Bi1 Na3 O4 [P2/c, No. 13] | r2SCAN | mean Na on-site force constant 64 N/m | mean Bi on-site force constant 449 N/m | mean O on-site force constant 151 N/m
As1 Be1 P1 Sn1 [Cc, No. 9] | r2SCAN | mean Be on-site force constant 123 N/m | mean Sn on-site force constant 188 N/m | mean As on-site force constant 167 N/m | mean P on-site force constant 178 N/m
Au2O3 [Fdd2] | r2SCAN | mean Au on-site force constant 440 N/m | mean O on-site force constant 241 N/m
Cd2 Mg1 S3 [Cmc2$_{1}$, No. 36] | r2SCAN | mean Mg on-site force constant 111 N/m | mean Cd on-site force constant 95 N/m | mean S on-site force constant 125 N/m
Be3 Te4 Zn1 [P$\bar{4}$3m, No. 215] | r2SCAN | mean Zn on-site force constant 106 N/m | mean Be on-site force constant 94 N/m | mean Te on-site force constant 137 N/m
Al1 As2 Li3 Mo2 O14 [P$\bar{1}$, No. 2] | r2SCAN | mean Li on-site force constant 34 N/m | mean Al on-site force constant 302 N/m | mean Mo on-site force constant 781 N/m | mean As on-site force constant 779 N/m | mean O on-site force constant 281 N/m
Ag1 Cu7 [P4/mmm, No. 123] | r2SCAN | mean Cu on-site force constant 107 N/m | mean Ag on-site force constant 150 N/m
S3 Sb1 Tl3 [R3m, No. 160] | r²SCAN+rVV10 | mean Tl on-site force constant 32 N/m | mean Sb on-site force constant 166 N/m | mean S on-site force constant 79 N/m